Q: What does HSE06 on r2SCAN geometries give for a Ga atom (bonded to 4 O; 2.48 Å from the defect) at interstitial H (charge -1; as a hydroxyl; nearest metals Ga at 2.4 Å, Ga at 2.5 Å, Ga at 2.6 Å, Ga at 2.6 Å and Ga at 2.9 Å) in amorphous Ga2O3 (remark: such values missed their lab check; a learned potential made the glass; metals trap two of the electrons; includes a lasting rearrangement of the glass)?
A: The ⁷¹Ga C_Q is 12.4 MHz.

Q: What does DFT-r2SCAN give for a Ga atom (bonded to 4 O; 3.25 Å from the defect) at an O vacancy holding one H (charge +1; as H on metal; the missing O was bonded to 1 In and 3 Ga; nearest metals Ga at 1.9 Å, Ga at 2.1 Å, Ga at 2.5 Å, In at 2.5 Å and Ga at 3.2 Å) in non-crystalline In–Ga–Zn oxide with [In]:[Ga]:[Zn] = 1:4:1 (remark: such values missed their lab check; a learned potential made the glass)?
A: The ⁷¹Ga C_Q is 26.2 MHz and the electric field gradient asymmetry parameter is 0.18.

Q: What does DFT-r2SCAN give for a Ga atom (bonded to 5 O; 3.18 Å from the defect) at an O vacancy (charge +2; the missing O was bonded to 2 In and 1 Ga; nearest metals In at 2.2 Å, In at 2.2 Å, Ga at 2.9 Å, In at 3.1 Å and Ga at 3.2 Å) in amorphous indium gallium oxide with an atomic In:Ga ratio of 2:1 (remark: such values missed their lab check; a learned potential made the glass)?
A: The ⁷¹Ga C_Q is -9.8 MHz and the electric field gradient asymmetry parameter is 0.80.

Task: estimate the LAK on r2SCAN geometries result for a Ga atom (bonded to 4 O; 3.42 Å from the defect) at an O vacancy holding one H (charge +1; as H on metal; the missing O was bonded to 2 Ga and 1 Zn; nearest metals Ga at 2.1 Å, Zn at 2.4 Å, Ga at 2.5 Å, Ga at 2.6 Å and Zn at 3.2 Å) in amorphous gallium zinc oxide with an atomic Ga:Zn ratio of 2:1 (remark: such values missed their lab check; a learned potential made the glass).
Answer: ⁷¹Ga C_Q 20.9 MHz

Q: What does LAK on r2SCAN geometries give for a Ga atom (bonded to 5 O; 3.65 Å from the defect) at an O vacancy (charge 0; the missing O was bonded to 1 In and 2 Ga; nearest metals In at 1.4 Å, Ga at 1.5 Å, Ga at 2.5 Å, In at 3.4 Å and Ga at 3.6 Å) in amorphous indium gallium oxide with an atomic In:Ga ratio of 1:5 (remark: such values missed their lab check; a learned potential made the glass; the sign means little, as η is near 1)?
A: The ⁷¹Ga C_Q is -21.3 MHz.

Q: What does DFT-r2SCAN give for a Ga atom (neighbours O at 1.81, 1.84, 1.85 and 1.85 Å; nearest metal In at 3.07 Å; 2.44 Å from the defect) at interstitial H (charge +1; as a hydroxyl; nearest metals Ga at 2.4 Å, In at 2.8 Å, Ga at 2.8 Å, In at 3.0 Å and Ga at 3.1 Å) in amorphous indium gallium oxide with an atomic In:Ga ratio of 1:2 (remark: such values missed their lab check; a learned potential made the glass)?
A: The ⁷¹Ga C_Q is -13.3 MHz and the electric field gradient asymmetry parameter is 0.71.

Q: What does r2SCAN with semicore states give for a Ga atom (bonded to 4 O at 1.84 to 1.89 Å) (the lower in coupling of 2 such) in amorphous gallium zinc oxide with an atomic Ga:Zn ratio of 5:1 (defect-free quenched configuration #7) (remark: such values missed their lab check; a learned potential made the glass)?
A: The ⁷¹Ga C_Q is -16.7 MHz.

Task: estimate the DFT-r2SCAN result for a Ga atom (bonded to 4 O; 2.82 Å from the defect) at interstitial H (charge +1; as a hydroxyl; nearest metals Zn at 2.4 Å, Zn at 2.4 Å, Zn at 2.5 Å, In at 2.8 Å and Ga at 2.8 Å) in non-crystalline In–Ga–Zn oxide with [In]:[Ga]:[Zn] = 1:3:6 (remark: such values missed their lab check; a learned potential made the glass; includes a lasting rearrangement of the glass).
Answer: ⁷¹Ga C_Q -9.8 MHz and electric field gradient asymmetry parameter 0.83